DFT results

crystal, symmetry, case, method, remark, result
NbBiCa2O6, I4/m, in the Sr2BiNbO6 lattice, DFT (r2SCAN), -, mean nearest-neighbor separation 2.144 Å; Ca-site bond length averaged over the 8 nearest neighbours 2.752 Å
Ga2Al2As3Bi, Pm, "ε_biax = +3% in the (001) plane, all other strains zero", DFT (PBE), -, mean nearest-neighbor separation 2.562 Å; minimum first-shell distance around Ga 2.547 Å; longest Ga bond length in the first coordination shell 2.745 Å
MnP2GeS6, -, "two-dimensional crystal, in the MnP2GeSe6 lattice", DFT (PBEsol), -, mean nearest-neighbor separation 2.192 Å; vertical distance between the top and bottom atoms 3.145 Å; first-shell ⟨d⟩ at the S site 2.062 Å
HfZrO4, P21/c, +1.12% shear strain between [001] and [010], DFT (LDA), -, mean nearest-neighbor separation 2.064 Å; minimum first-shell distance around Hf 2.057 Å; longest Hf bond length in the first coordination shell 2.074 Å
Cd2MgSeTe2, Cm, +3% axial strain along [010] at fixed cross-section, DFT (PBEsol), -, mean nearest-neighbor separation 2.694 Å; minimum first-shell distance around Mg 2.582 Å; longest Mg bond length in the first coordination shell 2.816 Å
Nb4NaO5F, P4/mmm, "ε_biax = +2% in the (001) plane, all other strains zero", DFT (r2SCAN), -, mean nearest-neighbor separation 2.185 Å; minimum first-shell distance around F 2.150 Å; longest F bond length in the first coordination shell 2.150 Å
Ga5SbN4As2, P3m1, on the lattice of Ga5AlN4As2, DFT (r2SCAN), -, mean nearest-neighbor separation 2.054 Å; first-shell ⟨d⟩ at the Sb site 2.400 Å
Ti2SrBaO6, P4/mmm, "ε_biax = +1.5% in the (100) plane, all other strains zero", DFT (PBEsol), -, mean nearest-neighbor separation 2.139 Å; minimum first-shell distance around O 1.954 Å; longest O bond length in the first coordination shell 2.039 Å
Pb8Sb4OH2, I4/mmm, on the lattice of Ba8Sb4OH2, DFT (PBEsol), -, mean nearest-neighbor separation 2.592 Å; first-shell ⟨d⟩ at the Pb site 2.577 Å
PtWO4, P2/c, on the lattice of NiWO4, DFT (PBE), -, mean nearest-neighbor separation 1.932 Å; Pt-site bond length averaged over the 6 nearest neighbours 2.073 Å
SnHfO3, Pm-3m, -, DFT (PBEsol), doubtful, mean nearest-neighbor separation 2.217 Å; Hf-site bond length averaged over the 6 nearest neighbours 2.047 Å
WMo3S8, Pmm2, "+2% biaxial strain in the (010) plane, other dimensions held", PBE+D3(BJ), -, mean nearest-neighbor separation 2.414 Å; minimum first-shell distance around W 2.411 Å; longest W bond length in the first coordination shell 2.419 Å
CSi2N4, P21/m, "+2% uniaxial strain along [010], other dimensions held", DFT (PBEsol), -, mean nearest-neighbor separation 1.585 Å; minimum first-shell distance around Si 1.717 Å; longest Si bond length in the first coordination shell 1.760 Å
Mn2AlB2 MAB phase, Cmmm, "-2.4% uniaxial strain along [100], other dimensions held", DFT (PBE), -, mean nearest-neighbor separation 1.987 Å; minimum first-shell distance around B 1.726 Å; longest B bond length in the first coordination shell 1.726 Å
Ti2TaVSi4, Pmmm, "+2.4% uniaxial strain along [100], other dimensions held", DFT (PBEsol), -, mean nearest-neighbor separation 2.565 Å; minimum first-shell distance around Ta 2.639 Å; longest Ta bond length in the first coordination shell 2.880 Å
NiTaGeSi, Pmn21, in the HfNiGeSi lattice, DFT (PBEsol), -, mean nearest-neighbor separation 2.433 Å; Ta-site bond length averaged over the 12 nearest neighbours 2.839 Å